Calculated properties

We ran PBEsol on ZnO (wurtzite), Na content 8.33% and In content 8.33% of cation sites (unstressed, disorder represented by a single Zn40Na4In4O48 quasirandom cell) (remark: not checked against measurements) and found that its a-axis length is 3.291 Å and its unit-cell edge c is 5.246 Å.

We ran PBEsol on perovskite-phase CaTiO3 (Pnma, stress-free, axes apc ≤ bpc ≤ cpc) (remark: its symmetry isn't settled) and found that its unit-cell dimension a is 3.795 Å, its unit-cell dimension b is 3.808 Å, its cell parameter along the c axis is 3.808 Å and its volume per f.u. is 55.03 Å3.

When the reaction GeH4(g) → GeH3* + H* (dissociative adsorption) at neighbouring atoms of two dimers in one row (bare Si and bare Si) on clean silicon (001) surface with a 2×1 reconstruction (cell cross-section 2.36 nm² parallel to the surface) is calculated with rev-vdW-DF2//r2SCAN+rVV10 (remark: r2SCAN+rVV10 missed its lab check on barriers; other bonds change too; the product isn't quite the equation's), the reverse reaction barrier is 1.53 eV.

When interstitial C in wurtzite AlN (space group P63mc) (net spin 1 μB at charge -1 and 0 μB at charge -2, in a metastable form at charge -2) is calculated with HISS (remark: such values missed their lab check), the photon energy of vertical emission on electron capture at charge -1, if radiative is 0.21 eV, the vertical excitation energy from the defect level to the CBM, initial charge state -2 is 2.51 eV, the vertical luminescence energy for valence-band hole capture, initial defect charge -2 is 4.11 eV and the vertical photoionisation energy for hole release from charge state -1 is 6.41 eV.

We ran r²SCAN on an added Zn atom in a-MgAl2O4 (charge state +2, EF at midgap, averaged over the lowest-energy site of each cell) (remark: not checked against measurements; a learned potential made the glass) and found that its E_sol (ref. bulk Zn) is 0.59 eV and its solution energy with a gas-phase Zn atom as reference is -0.89 eV.

We ran r²SCAN on bcc Mo(211) with 4.1 Cl atoms per nm², deposited at random and annealed (mean of 2 samples, 146 Å² surface cell) (remark: the samples are probably one ordered structure) and found that its average interfacial Mo-Cl bond length (added atoms to substrate) is 2.46 Å.

When Si on Ga's site in wurtzite GaN (space group P63mc) (charge +1) is calculated with r²SCAN (remark: such values missed their lab check), the average change in nitrogen 1s binding energy from its perfect-crystal value for 4 atoms 1.8 Å from the defect center (initial-state approximation) is 0.78 eV.

When the aqueous oxidation of the Ge-Ge bond of GeHF2-GeH3 (a cluster model of germanium) by peracetic acid (3 further explicit waters, etchant at 1 mol/L, multistep oxidation) is calculated with ωB97M-V/C-PCM//B3LYP-D4 (remark: this method missed its lab check), the reactant-complex free energy at 25 °C, referenced to the free reactants is 21.5 kJ/mol, the Gibbs free energy change for forming the intermediate adduct from the separated reactants at 25 °C is 45.8 kJ/mol, the Gibbs energy of the second transition state relative to the separated reactants (2 Ge-O bonds form, Ge-Ge breaks and O-O breaks, 25 °C) is 126.8 kJ/mol and the relative Gibbs energy of the post-reaction complex (25 °C, separated reactants as zero) is -364.9 kJ/mol.

When hydrogen interstitial (H_i) in a-In-Ga-Zn-O with In:Ga:Zn = 5:1:3 (realization no. 1 of the 168-atom cell, electron chemical potential at the CBM, atomic reference ½H2) is calculated with DD-PBE0 (remark: a learned potential made the glass; not checked against measurements), the E_form (q = +1, most stable site) is -1.03 eV, the formation energy of the charge -1 defect at its most stable site, with only hydrides counted in the -1 state is 0.24 eV and the formation energy of a hydroxyl with two nearby trapped electrons at the most stable site in charge state -1 is 0.23 eV.

We ran harmonic transition-state theory on optB88-vdW//rev-vdW-DF2 on CH3CCH* → CH3C* + CH* on Al/Rh-terminated RhAl(110) (remark: the same calculation in rev-vdW-DF2 missed its lab check on barriers) and found that its log10 k_fwd (s⁻¹) at 200 °C is -7.0, its log10 k_fwd (s⁻¹) at 300 °C is -3.5, its log10 k_fwd (s⁻¹) at 400 °C is -1.1, its log10 of the site-normalized backward rate constant in s⁻¹ at unit coverages, 300 °C is 7.2 and its base-10 logarithm of the reactive sticking coefficient at 300 °C is -2.1.

When cyclo[CH(SiCl3)CHCHCHCH] adsorbed on Si-terminated C49-TiSi2(021) (axes a < c < b) is calculated with r2SCAN+rVV10//rev-vdW-DF2 (remark: the same calculation in rev-vdW-DF2 missed its lab check), the adsorption energy (negative values indicate binding) is -1.37 eV and the formation energy relative to HCl(g), SiH4(g), CH4(g) and H2(g) is 2.71 eV.

When the N_O defect in amorphous InGaZnO4 with a low mass density of 5.53 g cm⁻³ (O site originally coordinated by Zn (1.96 Å) and two In (2.05 and 2.07 Å)) is calculated with HSE06 (relaxed in HSE06) (remark: a learned potential made the glass; not checked against measurements, and a related check on crystals missed; one site in one model; includes a lasting rearrangement of the glass), the effective two-electron correlation energy (U_eff) is 0.98 eV.